- Ti<sub>2</sub>CN (I4<sub>1</sub>/amd, #141), one O atom captured by the C monovacancy, O with 6 NN Ti, one host atom moved: N_N → N_C: r2SCAN (remark: rough, from a coarse k-mesh) defect relaxation volume -0.3 Å³
- 4H-SiC (P63mc), Be on Si's site next to O on C's site, in its lowest form at each charge: HSE06 (remark: not checked against measurements) relaxation volume in charge state 0 -2.7 Å³, slope of the defect formation energy versus biaxial strain in the (001) plane (tensile positive) for charge state 0 37 meV/%, dE_f/dε for uniaxial stress ∥ [100] (ε > 0 in tension, q = 0, min. over orientations) -9 meV/%, maximum ∂E<sub>form</sub>/∂ε over orientations, uniaxial tension along [100] with lateral relaxation, charge state 0 61 meV/%
- wurtzite GaN (P63mc), Mn on Ga's site next to interstitial F, in its lowest form at each charge: HSE06 (remark: not checked against measurements) relaxation volume in charge state 0 6.9 Å³, slope of the defect formation energy versus biaxial strain in the (001) plane (tensile positive) for charge state 0 -83 meV/%, dE_f/dε for uniaxial stress ∥ [100] (ε > 0 in tension, q = 0, min. over orientations) -38 meV/%, maximum ∂E<sub>form</sub>/∂ε over orientations, uniaxial tension along [100] with lateral relaxation, charge state 0 -10 meV/%
- sphalerite ZnSe, point defect N<sub>Se</sub>, lowest formation energy configuration for each q: r2SCAN (remark: not checked against measurements) relaxation volume in charge state -1 with the Fermi level at the valence band maximum -29.4 Å³, relaxation volume of the defect with charge -1, electron chemical potential at the CBM -40.0 Å³, strain derivative of the defect formation energy, dE_f/dε, for biaxial tension in the (001) plane, q = -1, E<sub>F</sub> at the VBM 99 meV/%, ∂E<sub>form</sub>/∂ε for [110] uniaxial loading with free lateral relaxation, tensile strain positive, charge -1, Fermi energy at the VBM 50 meV/%
- C (Fd-3m, #227), (Mg<sub>C</sub> + H<sub>i</sub>) complex, lowest formation energy configuration for each q: DD-r2SCAN relaxation volume in charge state -1 with the Fermi level at the valence band maximum 13.0 Å³, relaxation volume of the defect with charge -1, electron chemical potential at the CBM 12.2 Å³, lower bound over defect orientations of the formation energy change per unit tensile biaxial strain in the (001) plane, charge -1, Fermi level at VBM -689 meV/%, maximum dE_f/dε over defect orientations for biaxial tensile strain in the (001) plane, q = -1, E<sub>F</sub> at the VBM -668 meV/%, rate of change of the formation energy with uniaxial-stress tensile strain along [110], q = -1, Fermi energy at the valence band edge, lowest value over orientations -408 meV/%, max ∂E<sub>form</sub>/∂ε for [110] uniaxial stress, tension positive, maximum taken over orientations, charge state q = -1, ε<sub>F</sub> = VBM -253 meV/%
- sinoite (Si<sub>2</sub>N<sub>2</sub>O), (Al<sub>Si</sub> + B<sub>Si</sub>) complex, lowest formation energy configuration for each q: r2SCAN (remark: not checked against measurements) relaxation volume in charge state -1 with the Fermi level at the valence band maximum 0.1 Å³, relaxation volume of the defect with charge -1, electron chemical potential at the CBM -10.6 Å³
- m-ZrO<sub>2</sub>, (Nb<sub>Zr</sub> + Y<sub>Zr</sub>) complex, lowest formation energy configuration for each q: DD-r2SCAN (remark: not checked against measurements) relaxation volume in charge state -1 with the Fermi level at the valence band maximum 5.1 Å³, relaxation volume of the defect with charge -1, electron chemical potential at the CBM 4.8 Å³
- ordered Hf<sub>0.5</sub>Zr<sub>0.5</sub>O<sub>2</sub> (Pc, #7), (La<sub>Zr</sub> + Vac<sub>O</sub>) complex, ordered phase of the alloy, minimum-energy defect configuration at each q: HSE06 (remark: not checked against measurements) relaxation volume in charge state +1 with the Fermi level at the valence band maximum 8.4 Å³, relaxation volume of the defect with charge +1, electron chemical potential at the CBM 10.2 Å³, strain derivative of the defect formation energy, dE_f/dε, for biaxial tension in the (001) plane, q = +1, E<sub>F</sub> at the VBM -120 meV/%, ∂E<sub>form</sub>/∂ε for [100] uniaxial loading with free lateral relaxation, tensile strain positive, charge +1, Fermi energy at the VBM -74 meV/%
- PtSi (Pnma, #62), rearranged defect that started as C on the Pt site: PBEsol (remark: the crystal distorts easily, so it may depend on the cell; a host atom left its site as it relaxed) ΔV<sub>rel</sub>, 192-site supercell -2.2 Å³, d<sub>min</sub>(defect–Si) 1.85 Å, distance between the C defect atom and the centre of its original site 0.97 Å, net atomic charge of the C defect atom from Bader analysis -2.41 e
- Pt2Al3 (P-3m1), interstitial N next to a vacancy of Al, vacancy on the 1a Al site: r2SCAN (remark: only metastable, as the same atoms are lower as a pair) ΔV<sub>rel</sub>, 180-site supercell 5.4 Å³, d<sub>min</sub>(defect–Al) 1.84 Å, N–vacancy-centre distance 2.44 Å, net atomic charge of the N defect atom from Bader analysis -2.08 e
- corundum (Al<sub>2</sub>O<sub>3</sub>), point defect Ag<sub>i</sub>, lowest formation energy configuration for each q: HSE06 (remark: the same atoms are lower as another defect; not checked against measurements) relaxation volume in charge state +1 with the Fermi level at the valence band maximum 18.5 Å³, relaxation volume of the defect with charge +1, electron chemical potential at the CBM 26.7 Å³, strain derivative of the defect formation energy, dE_f/dε, for biaxial tension in the (001) plane, q = +1, E<sub>F</sub> at the VBM -273 meV/%, ∂E<sub>form</sub>/∂ε for [100] uniaxial loading with free lateral relaxation, tensile strain positive, charge +1, Fermi energy at the VBM -96 meV/%
- alpha-quartz SiO2 (P3221), S on O's site next to S on O's site, in its lowest form at each charge: HSE06 (remark: not checked against measurements) relaxation volume in charge state +1 with the Fermi level at the valence band maximum 26.5 Å³, relaxation volume of the defect with charge +1, electron chemical potential at the CBM 43.3 Å³
- zincblende GaAs (F-43m, #216), (Ga<sub>As</sub> + H<sub>i</sub>) complex, lowest formation energy configuration for each q: HSE06 (remark: the spin is unsure) relaxation volume in charge state +1 with the Fermi level at the valence band maximum 16.0 Å³, relaxation volume of the defect with charge +1, electron chemical potential at the CBM 34.9 Å³, lower bound over defect orientations of the formation energy change per unit tensile biaxial strain in the (001) plane, charge +1, Fermi level at VBM -91 meV/%, maximum dE_f/dε over defect orientations for biaxial tensile strain in the (001) plane, q = +1, E<sub>F</sub> at the VBM -67 meV/%, rate of change of the formation energy with uniaxial-stress tensile strain along [110], q = +1, Fermi energy at the valence band edge, lowest value over orientations -76 meV/%, max ∂E<sub>form</sub>/∂ε for [110] uniaxial stress, tension positive, maximum taken over orientations, charge state q = +1, ε<sub>F</sub> = VBM 11 meV/%
- cubic GaP, (Cd<sub>Ga</sub> + Zn<sub>Ga</sub>) complex, lowest formation energy configuration for each q: r2SCAN (remark: the pair may not be bound; not checked against measurements) relaxation volume in charge state -2 with the Fermi level at the valence band maximum 8.3 Å³, relaxation volume of the defect with charge -2, electron chemical potential at the CBM 14.4 Å³, lower bound over defect orientations of the formation energy change per unit tensile biaxial strain in the (001) plane, charge -2, Fermi level at VBM -54 meV/%, maximum dE_f/dε over defect orientations for biaxial tensile strain in the (001) plane, q = -2, E<sub>F</sub> at the VBM -47 meV/%, rate of change of the formation energy with uniaxial-stress tensile strain along [110], q = -2, Fermi energy at the valence band edge, lowest value over orientations -27 meV/%, max ∂E<sub>form</sub>/∂ε for [110] uniaxial stress, tension positive, maximum taken over orientations, charge state q = -2, ε<sub>F</sub> = VBM -23 meV/%
- wurtzite BeO (P63mc), B on Be's site next to B on Be's site, in its lowest form at each charge: HSE06 (remark: not checked against measurements) relaxation volume in charge state -1 with the Fermi level at the valence band maximum 8.2 Å³, relaxation volume of the defect with charge -1, electron chemical potential at the CBM 0.2 Å³, strain derivative of the defect formation energy, dE_f/dε, for biaxial tension in the (001) plane, q = -1, E<sub>F</sub> at the VBM -314 meV/%, rate of change of the formation energy with uniaxial-stress tensile strain along [100], q = -1, Fermi energy at the valence band edge, lowest value over orientations -163 meV/%, max ∂E<sub>form</sub>/∂ε for [100] uniaxial stress, tension positive, maximum taken over orientations, charge state q = -1, ε<sub>F</sub> = VBM -36 meV/%
- β-Ga2O3 (C2/m), F on O's site next to Fe on Ga's site, in its lowest form at each charge: r2SCAN (remark: not checked against measurements) relaxation volume in charge state +1 with the Fermi level at the valence band maximum 2.9 Å³, relaxation volume of the defect with charge +1, electron chemical potential at the CBM 10.1 Å³
- α-Ge, (P<sub>Ge</sub> + Sn<sub>Ge</sub>) complex, lowest formation energy configuration for each q: DD-r2SCAN relaxation volume in charge state +1 with the Fermi level at the valence band maximum 7.7 Å³, relaxation volume of the defect with charge +1, electron chemical potential at the CBM 15.4 Å³, strain derivative of the defect formation energy, dE_f/dε, for biaxial tension in the (001) plane, q = +1, E<sub>F</sub> at the VBM -46 meV/%, ∂E<sub>form</sub>/∂ε for [110] uniaxial loading with free lateral relaxation, tensile strain positive, charge +1, Fermi energy at the VBM -23 meV/%
- Al<sub>2</sub>Ca (Fd-3m, #227), (N<sub>i</sub> + Vac<sub>Al</sub>) complex, in a hole beside the vacant site: r2SCAN (remark: another form may be the real one; another form has nearly the same energy) ΔV<sub>rel</sub>, 192-site supercell 5.0 Å³, d<sub>min</sub>(defect–Al) 1.87 Å, N–vacancy-centre distance 3.31 Å, net atomic charge of the N defect atom from Bader analysis -2.57 e
- ZB InP, point defect Cr<sub>In</sub>, lowest formation energy configuration for each q: r2SCAN relaxation volume in charge state 0 -12.4 Å³, lowest (most negative or least positive) strain derivative of the formation energy among defect orientations, (001) biaxial tension, q = 0 16 meV/%, biaxial strain coefficient of the defect formation energy ((001) plane, tensile positive), highest value over all orientations, charge state 0 64 meV/%, dE_f/dε for uniaxial stress ∥ [110] (ε > 0 in tension, q = 0, min. over orientations) -20 meV/%, maximum ∂E<sub>form</sub>/∂ε over orientations, uniaxial tension along [110] with lateral relaxation, charge state 0 36 meV/%
- CuAl<sub>2</sub> (I4/mcm, #140), (F<sub>i</sub> + Vac<sub>Cu</sub>) complex, in a hole beside the vacant site: r2SCAN (remark: another form has nearly the same energy) ΔV<sub>rel</sub>, 192-site supercell 7.2 Å³, d<sub>min</sub>(defect–Al) 1.77 Å, F–vacancy-centre distance 3.21 Å
- cubic Y<sub>2</sub>O<sub>3</sub>, point defect Ca<sub>Y</sub>, lowest formation energy configuration for each q: DD-r2SCAN (remark: not checked against measurements) relaxation volume in charge state -1 with the Fermi level at the valence band maximum 3.0 Å³, relaxation volume of the defect with charge -1, electron chemical potential at the CBM -1.7 Å³, strain derivative of the defect formation energy, dE_f/dε, for biaxial tension in the (001) plane, q = -1, E<sub>F</sub> at the VBM -29 meV/%, rate of change of the formation energy with uniaxial-stress tensile strain along [110], q = -1, Fermi energy at the valence band edge, lowest value over orientations -17 meV/%, max ∂E<sub>form</sub>/∂ε for [110] uniaxial stress, tension positive, maximum taken over orientations, charge state q = -1, ε<sub>F</sub> = VBM -7 meV/%
- zincblende Si<sub>0.5</sub>Ge<sub>0.5</sub> (F-43m, #216), point defect Tc<sub>Si</sub>, ordered phase of the alloy, minimum-energy defect configuration at each q: r2SCAN (remark: not checked against measurements) relaxation volume in charge state 0 2.7 Å³, lowest (most negative or least positive) strain derivative of the formation energy among defect orientations, (001) biaxial tension, q = 0 -25 meV/%, biaxial strain coefficient of the defect formation energy ((001) plane, tensile positive), highest value over all orientations, charge state 0 -5 meV/%, dE_f/dε for uniaxial stress ∥ [110] (ε > 0 in tension, q = 0, min. over orientations) -12 meV/%, maximum ∂E<sub>form</sub>/∂ε over orientations, uniaxial tension along [110] with lateral relaxation, charge state 0 -2 meV/%
- CuAu-type In<sub>0.5</sub>Ga<sub>0.5</sub>As, (Te<sub>As</sub> + Vac<sub>In</sub>) complex, ordered phase of the alloy, minimum-energy defect configuration at each q: HSE06 (remark: the spin is unsure; not checked against measurements) relaxation volume in charge state 0 -11.4 Å³, slope of the defect formation energy versus biaxial strain in the (001) plane (tensile positive) for charge state 0 123 meV/%, formation energy change per unit tensile strain under uniaxial stress along [100] (tetragonal axes), lowest value over orientations, q = 0 49 meV/%, max ∂E<sub>form</sub>/∂ε for uniaxial stress along tetragonal [100], tension positive, maximum taken over orientations, charge state q = 0 71 meV/%
- Cu<sub>2</sub>Al<sub>3</sub> (P-3m1, #164), point defect C<sub>i</sub>, after kicking one copper atom out of its site: r2SCAN ΔV<sub>rel</sub>, 180-site supercell 5.9 Å³, d<sub>min</sub>(defect–Al) 1.93 Å, net atomic charge of the C defect atom from Bader analysis -3.11 e
- CoSi<sub>2</sub> (Fm-3m, #225), point defect O<sub>i</sub>, lowest-energy O interstitial, CN = 2 Si, off-lattice displacement of host Co: r2SCAN (remark: rough, from a coarse k-mesh) defect relaxation volume 8.7 Å³
- polar orthorhombic HfO<sub>2</sub> (Pca2<sub>1</sub>, #29), (Sc<sub>Hf</sub> + Ta<sub>Hf</sub>) complex, lowest formation energy configuration for each q: DD-r2SCAN (remark: not checked against measurements) relaxation volume in charge state 0 -2.9 Å³, slope of the defect formation energy versus biaxial strain in the (001) plane (tensile positive) for charge state 0 67 meV/%, dE_f/dε (uniaxial stress ∥ [100], tensile ε > 0, q = 0) 18 meV/%
- Si-I, (Al<sub>Si</sub> + Te<sub>Si</sub>) complex, lowest formation energy configuration for each q: r2SCAN relaxation volume in charge state 0 16.3 Å³, slope of the defect formation energy versus biaxial strain in the (001) plane (tensile positive) for charge state 0 -125 meV/%, dE_f/dε for uniaxial stress ∥ [110] (ε > 0 in tension, q = 0, min. over orientations) -78 meV/%, maximum ∂E<sub>form</sub>/∂ε over orientations, uniaxial tension along [110] with lateral relaxation, charge state 0 -39 meV/%
- VSi<sub>2</sub> (P6<sub>2</sub>22, #180), one O atom captured by the V monovacancy, O adjacent to 3 Si: r2SCAN (remark: rough, from a coarse k-mesh) defect relaxation volume 2.9 Å³
- c-In<sub>2</sub>O<sub>3</sub>, (Sn<sub>In</sub> + O<sub>i</sub>) complex, lowest formation energy configuration for each q: r2SCAN (remark: the pair may not be bound; not checked against measurements) relaxation volume in charge state +2 with the Fermi level at the valence band maximum 8.9 Å³, relaxation volume of the defect with charge +2, electron chemical potential at the CBM 19.7 Å³
- NbSi<sub>2</sub> (P6<sub>2</sub>22, #180), (C<sub>i</sub> + Vac<sub>Si</sub>) complex: r2SCAN ΔV<sub>rel</sub>, 243-site supercell -0.8 Å³, d<sub>min</sub>(defect–Si) 1.91 Å, C–vacancy-centre distance 1.77 Å, net atomic charge of the C defect atom from Bader analysis -2.48 e
- TiC (Fm-3m), Cl migration by the interstitial mechanism, at rest Cl takes a site of C and pushes that atom out, at the highest saddle for diffusion in three dimensions, Cl next to 4 Ti and 2 C, host C displaced off the lattice sites: r2SCAN (remark: rough, from a coarse k-mesh) defect relaxation volume 29.4 Å³
- wurtzite AlN, (Zr<sub>Al</sub> + Zr<sub>Al</sub>) complex, lowest formation energy configuration for each q: r2SCAN (remark: the spin is unsure; not checked against measurements) relaxation volume in charge state 0 18.5 Å³, slope of the defect formation energy versus biaxial strain in the (001) plane (tensile positive) for charge state 0 -550 meV/%, dE_f/dε for uniaxial stress ∥ [100] (ε > 0 in tension, q = 0, min. over orientations) -199 meV/%, maximum ∂E<sub>form</sub>/∂ε over orientations, uniaxial tension along [100] with lateral relaxation, charge state 0 -195 meV/%